[HSE] KCaHgSb [P4̄3m], on the lattice of KBaHgSb: theoretical smallest direct gap = 1.389 eV